Computed values

Formula & Space group & Case & Theory & Remark & Result \\
\hline
W-doped MgZnO$_2$ (Pmc2₁), 6.25% W_Mg, 1.3×10²¹ cm⁻³ & - & ordered alloy, periodic array of neutral dopants, at the undoped r2SCAN lattice, site symmetry m, no spin-orbit coupling & LAK on r2SCAN geometries & not checked against measurements; another form is close in energy, and other methods may prefer it & theoretical mean energy of the minority-spin impurity band in the gap (above the valence band edge) 2.77 eV; theoretical bottom of the minority-spin impurity band in the gap (above the valence band edge) 2.38 eV; theoretical top of the minority-spin impurity band in the gap (above the valence band edge) 2.87 eV; filling of the minority-spin impurity band in the gap 100 %; share on W of the minority-spin impurity band in the gap 25 %; share on W's neighbors of the minority-spin impurity band in the gap 15 % \\
α-cristobalite SiO$_2$(101) surface with a single-silanol density of 4.9 nm⁻² & - & reaction O-Ni(acac)* + N2H4 → O-Ni(NHNH2)* + Hacac (co-reactant's ligand exchange; following O-H* + Ni(acac)2 → O-Ni(acac)* + Hacac; the grafted Ni is bonded to one O and one OH of the surface), 1.63 nm² cell & transition-state theory on rev-vdW-DF2//r2SCAN+rVV10 & r2SCAN+rVV10 missed its lab check on barriers; a spin crossing wasn't calculated; the products lie above the transition state; this method's largest rise lies between other states & log10 of the rate constant of crossing the barrier in s⁻¹ (from the adsorbed state, 100 °C) 0.3; log10 of the rate constant of crossing the barrier in s⁻¹ (from the adsorbed state, 200 °C) 3.1; log10 of the rate constant of crossing the barrier in s⁻¹ (from the adsorbed state, 300 °C) 4.9; log10 of the rate constant of crossing the barrier in s⁻¹ (from the adsorbed state, 400 °C) 6.2 \\
homogeneous gas reaction in which Ru(CH$_2$CHCHCH$_2$)(CO)$_2$ oxidatively adds HBr to afford RuH(CH$_2$CHCHCH$_2$)Br(CO)$_2$ & - & - & ωB97X-D3(BJ) & - & Hirshfeld charge on the Ru in the first reactant 0.31 e; Br-H distance (reacting bond in the second reactant) 1.42 Å; Br-H Mayer bond order (reacting bond in the second reactant) 0.99; Hirshfeld charge on the Br in the second reactant -0.10 e \\
monoclinic zirconium(IV) oxide & P2$_1$/c, monoclinic & Ni substituting for Zr (NiZr), net spin 1 μB at charge +1 and 2 μB at charge 0 & HSE06 & the same atoms are lower as another defect; such energies were too low in their lab check & vertical emission energy if radiative (electron capture at charge +1) 3.37 eV \\
initially adsorbate-free Mo(100) slab with S added at an areal density of 7.6 nm⁻² & - & recoil ejection of Mo from the surface, kick along the outward normal to the Mo atom, which has 9 Mo-Mo and 4 Mo-S bonds to the surface and lies 1.25 Å below the highest atom, 0.79 nm² cell at 0 K & PBEsol on r2SCAN geometries & the same calculation in r2SCAN missed its lab check on differences between elements' cohesive energies & frozen-atom removal energy (to take neutral Mo far away with every atom frozen) 8.67 eV \\
amorphous multicomponent oxide with In, Ga and Zn cations in a mole ratio of 1:1:4 & - & Zn atom (bonded to 4 O; 3.20 Å from the defect) at an O vacancy with one H 3.0 Å away (charge -1; as H on metal; the missing O was bonded to 1 In and 2 Zn; the metals nearest to the vacant site are In at 1.5 Å, Zn at 1.7 Å, Zn at 2.6 Å, Ga at 3.1 Å and Zn at 3.1 Å) & HSE06 on r2SCAN geometries & such values missed their lab check; a learned potential made the glass; metals trap two of the electrons, and in HSE06 such forms are almost never as stable as charge +1 & quadrupole coupling C_Q of ⁶⁷Zn -25.7 MHz \\
aqueous peracetic acid oxidation of the Ge-Si bond in a Ge(OSiH$_3$)$_3$-SiH$_3$ cluster representing SiGe with a native oxide layer & - & 3 further explicit waters, etchant at 1 mol/L, an alternative to the lowest path found, multistep oxidation & ωB97M-V/C-PCM//B3LYP-D4 & this method missed its lab check; ωB97M-V's barriers for Ge and SiGe are far above those from measured etch rates & Gibbs energy barrier at 25 °C (largest rise from the reactants or any minimum reached first) 76.0 kJ/mol \\
ruthenium monosilicide (RuSi) & Pm$\bar{3}$m, cubic & under a constant hydrostatic tension of 2 GPa, in tension along [100], other stresses relaxed, stress and strain counted from the hydrostatic state & PBEsol & not checked against measurements; in r2SCAN an instability sets in before the peak & ideal tensile strength (first peak of the true stress) 27.1 GPa; engineering tensile strain at the peak stress 10 % \\
reaction TiCpCl3(g) + 2 SiHCl3(g) + 2 H2(g) → TiSi(s) + SiCl4(g) + CpH(g) + 5 HCl(g) & - & - & ωB97M(2) with measured sublimation enthalpies and rev-vdW-DF2's formation energy of the solid & the same calculation in ωB97M-V missed its lab check & reaction enthalpy at 298 K 4.39 eV \\
boron monophosphide (BP) & F$\bar{4}$3m, cubic & substitutional Ti solute on the B site at a coherent (111) twin boundary, a rotation twin, charge +1 & PBEsol on rescaled r2SCAN geometries (VASP) & not checked against measurements; uncertain by about 0.005 eV from the potential step across the fault & segregation energy (on the site nearest the fault plane, negative if bound, from the side of the polar fault on which the guest's energy is lower) 0.180 eV; segregation energy (on the lowest site near the fault, negative if bound, from the side of the polar fault on which the guest's energy is lower) -0.227 eV \\
gaseous ZnH(OtBu) & - & name: (tert-butoxo)hydridozinc & G0W0@ωB97X-D3(BJ)//ωB97X-D3(BJ) & not checked against measurements & binding energy of occupied level 2 (counted from the highest, with levels of like energy grouped) 10.0 eV; binding energy of occupied level 3 (counted from the highest, with levels of like energy grouped) 11.9 eV; binding energy of occupied level 4 (counted from the highest, with levels of like energy grouped) 12.3 eV; binding energy of occupied level 5 (counted from the highest, with levels of like energy grouped) 13.0 eV; binding energy of occupied level 6 (counted from the highest, with levels of like energy grouped) 13.1 eV; binding energy of occupied level 7 (counted from the highest, with levels of like energy grouped) 14.0 eV \\
Mg$_3$CdTe$_4$ & P$\bar{4}$3m, cubic & Si substituting for Te (SiTe), an ordered alloy, in the growth that favours it most, with chemical potentials relative to the elements of 0 eV for Si and -1.03 eV for Te & r2SCAN+rVV10 with HSE06 band edges & not checked against measurements & formation energy with Fermi level at valence band top (charge +3) 1.69 eV; formation energy with Fermi level at valence band top (charge +2) 1.75 eV; formation energy with Fermi level at valence band top (charge +1) 2.66 eV; formation energy with Fermi level at valence band top (charge 0) 3.27 eV; formation energy with Fermi level at valence band top (charge -1) 4.67 eV; formation energy with Fermi level at valence band top (charge -2) 6.90 eV \\
pristine Ru(0001) & - & band of the C-O stretch of O bonded to C and Ru (the lower in wavenumber of 2 such; one mode per cell) at the reacting site before the step W(CO)5* → W(CO)4* + CO* (earlier: W(CO)6 dissociates at its bond to CO), 1.0 nm² cell & r2SCAN+rVV10 & such values missed their lab check in r2SCAN+rVV10 & harmonic wavenumber 1518 cm-1 \\
a-In$_2$O$_3$ & - & In atom (bonded to 5 O at 2.04 to 2.16 Å), defect-free, quenched sample 5 & LAK on r2SCAN geometries & such values missed their lab check, which had only other elements; a learned potential made the glass & quadrupole coupling C_Q of ¹¹⁵In 100 MHz \\
amorphous ternary oxide containing indium and zinc in a mole ratio of 1 to 5 & - & Zn atom (bonded to 4 O; 2.80 Å from the defect) at an O vacancy holding two H (charge 0; as two H on metals; the missing O was bonded to 2 In and 2 Zn; nearest metals Zn at 2.1 Å, Zn at 2.1 Å, In at 2.2 Å, In at 2.8 Å and Zn at 3.2 Å) & r²SCAN & not checked against measurements; a learned potential made the glass; with the core hole its sign may differ & initial-state Zn 1s binding-energy shift (relative to its element's mean in the defect-free film) -0.32 eV; initial-state Zn 1s binding-energy shift (relative to the same atom without the defect) -0.09 eV \\
gas-phase reaction CH3CH2NH2 → C2H4 + NH3 & - & - & transition-state theory on r2SCAN-D4//PBE0-D3(BJ) with Lindemann falloff & the same calculation in ωB97M-V missed its lab check on main-group rates & log10 of the rate constant in s⁻¹ (300 °C, in 100 Pa of N2) -11.6 \\